clean amorphous InGaZnO4 surface, surface Ga atom (bonded to 4 O, and to Cl of the adsorbate; 2.1 Å below the adsorbate-free surface's top heavy atom) beside intact adsorbed TiCl4, surface concentration Γ = 0.86 nm⁻² | PBEsol ΔSCF on r2SCAN+rVV10 geometries (remark: its lab check passed, but had no case like this; one small patch, and a learned potential made the glass; its calibration, in a metal, may not carry over) | Ga 2p3/2 core-electron binding energy (CEBE) from the adsorbate-free substrate's vacuum level on a scale anchored to one measured line 1123.31 eV
gaseous chlorodimethylgallium (GaMe2Cl), Ga atom (bonded to 2 C and Cl), molecule in isolation | HSE06 ΔSCF on r2SCAN+rVV10 geometries (remark: its lab check passed, but lacked some of these elements; its calibration, in a metal, may not carry over) | gallium 2p3/2 ionisation energy referred to the vacuum level and calibrated against one measured line 1124.25 eV
bare GaAs(110), surface Ga atom (bonded to 3 As, and to O of the adsorbate; 0.5 Å below the adsorbate-free surface's top heavy atom) beside intact adsorbed EtOH, coverage 0.74 per nm² | r2SCAN ΔSCF on r2SCAN+rVV10 geometries (remark: its lab check passed, but had no case like this; its calibration, in a metal, may not carry over) | Ga 2p3/2 core-electron binding energy (CEBE) from the adsorbate-free substrate's vacuum level on a scale anchored to one measured line 1122.00 eV
bare (10-10) face of GaN, surface Ga atom (bonded to 3 N, and to Cl of the adsorbate; 0.1 Å below the adsorbate-free surface's top heavy atom; one of 2 alike) beside the adsorbed product of the step MoO2Cl2 → MoO2Cl* + Cl*, surface concentration Γ = 1.01 nm⁻² | HSE06 ΔSCF on r2SCAN+rVV10 geometries (remark: its lab check passed, but had no case like this; its calibration, in a metal, may not carry over; the product may have lower forms) | Ga 2p3/2 core-electron binding energy (CEBE) from the adsorbate-free substrate's vacuum level on a scale anchored to one measured line 1121.84 eV
uncovered (111) face of copper, Ga atom (bonded to Cl, and to 3 Cu of the surface) of intact adsorbed GaCl, surface concentration Γ = 1.14 nm⁻² | r2SCAN ΔSCF on r2SCAN+rVV10 geometries (remark: its lab check passed, but had no case like this; its calibration, in a metal, may not carry over) | Ga 2p3/2 BE (vs. EF, one-point calibration to experiment) 1116.87 eV
β-Si3N4(0001) with 6.0 NH2 and 6.0 NH per nm², Ga atom (in CH5GaN; bonded to N and C, and to 2 N of the surface) of the adsorbed product of the step N-GaMe2* + NH3 → N-GaMe(NH2)* + CH4 (earlier: GaMe3 binds at N-H and loses Me as CH4), coverage 0.67 per nm² | HSE06 ΔSCF on r2SCAN+rVV10 geometries (remark: its lab check passed, but had no case like this; its calibration, in a metal, may not carry over; the product may have lower forms) | Ga 2p3/2 core-electron binding energy (CEBE) from the adsorbate-free substrate's vacuum level on a scale anchored to one measured line 1120.75 eV
gaseous gallium tribromide (GaBr3), Ga atom (bonded to 3 Br), molecule in isolation | HSE06 ΔSCF on r2SCAN+rVV10 geometries (remark: its lab check passed, but lacked some of these elements; its calibration, in a metal, may not carry over) | gallium 2p3/2 ionisation energy referred to the vacuum level and calibrated against one measured line 1125.84 eV
fluorinated β-Ga2O3(010), with 2.9 terminal F and 8.7 bridging F per nm², surface Ga atom (bonded to 3 O and F; 3.0 Å below the surface's top heavy atom; one of 4 alike) | HSE06 ΔSCF on r2SCAN+rVV10 geometries (remark: its lab check passed, but had no case like this; the surface is metastable, as it has a lower form; its calibration, in a metal, may not carry over) | gallium 2p3/2 ionisation energy referred to the vacuum level and calibrated against one measured line 1125.11 eV